DFT results

Q: What does WC give for CuHfInPd (No. 216) (remark: doubtful: it includes the strain energy of another functional's geometry)?
A: The E$_{form}$ is -0.5 eV per atom.

Q: What does PBEsol+D3 give for I$_{5}$Na$_{4}$Tl (No. 71) (remark: doubtful: it includes the strain energy of another functional's geometry)?
A: The E$_{form}$ is -1.5 eV per atom.

Q: What does DFT-PBEsol give for MgCd2Zn2S5 (Imm2)?
A: The E$_{form}$ is -0.9 eV per atom.

Task: estimate the DFT-HSE06 result for CdMg$_{2}$MnS$_{2}$Te$_{2}$ (No. 8).
Answer: E$_{form}$ -1.0 eV per atom